Simulation summary

Rh2Pt [I4/mmm], (100) surface, 5.4 Å film by DFT (PBEsol) => electron work function 5.03 eV
Ru₅Ir(101̄0) surface [P6̄2m, no. 189], slab thickness = 16.2 Å by DFT (LDA) => electron work function 4.75 eV